triclinic MoW3S4Se4 (P1, triclinic), neutral missing Se atom (site 4 of 4), 24-site supercell by rev-vdW-DF2 → calculated largest spacing between adjacent energy levels near the Fermi level 0.370 eV, calculated occupied-unoccupied gap 0.370 eV
trigonal MoTiS2Se2 (P3m1, trigonal), Bi atom occupying a Ti lattice site, 1 out of 4 by rev-vdW-DF2 → density of electronic states g(E) within roughly 0.4 eV on either side of the Fermi level 0.318 states/eV per atom
orthorhombic Hf2NbTa2C5 (hafnium niobium tantalum carbide) (Imm2, orthorhombic) by r²SCAN → density 12.45 g/cc, avg. NN distance r_NN 2.247 Å, lattice parameter a 3.206 Å, unit cell dimension b 4.526 Å, c 16.03 Å, mean separation ⟨d⟩ between tantalum and its 6 closest neighbors 2.248 Å
3R-MoSSe (R3m, rhombohedral), freestanding sheet, 2-layer by optB86b-vdW → directional harmonic mean hole mass ⟨1/m_h*⟩⁻¹ 1.028 m₀
tetragonal Fe-Co-Ni compound FeCo2Ni (I-4m2, tetragonal), neutral missing Co atom (site 1 of 2), 32-site supercell by GGA-PBEsol → density of electronic states g(E) within roughly 0.4 eV on either side of the Fermi level 0.984 states/eV per atom, spin polarisation near the Fermi level -53.37 %, total spin magnetic moment of the cell 50.12 μB, largest single-site spin moment (m_max) 2.664 μB
tetragonal ordered Hf0.5Zr0.5O2 (I41/a, tetragonal), (1 1 0)-oriented surface, film thickness 5.4 Å by RPBE → ionisation energy 5.08 eV
InGaAlN3 (P3m1), (11-20) surface, 6.6 Å film by PBE+D3 (remark: doubtful: it includes the strain energy of another functional's geometry) → surface formation energy 1.68 J/m²
cubic Ga-Cu compound Ga2Cu (Fm-3m, cubic) by rSCAN (remark: doubtful: it includes the strain energy of another functional's geometry) → formation energy -0.10 eV per atom
trigonal Fe-Pt-Ni compound FePtNi (P3m1, trigonal), (11-20)-oriented surface, film thickness 5.3 Å by GGA-PBEsol → work function Φ 4.79 eV
WCu2P2Cl2, Ta atom occupying a W lattice site in a sheet, 1 out of 4 by PET-OMat-S (machine-learned potential) → substitution energy E_sub -1.09 eV
NiS, (001) film, about 14 Å thick, with Se for the outermost S by GGA-PBEsol → density of electronic states g(E) within roughly 0.2 eV on either side of the Fermi level 0.736 states/eV per atom
monoclinic SnGeBi4Se8 (Cm, monoclinic) by LDA → calculated band-gap energy 0.15 eV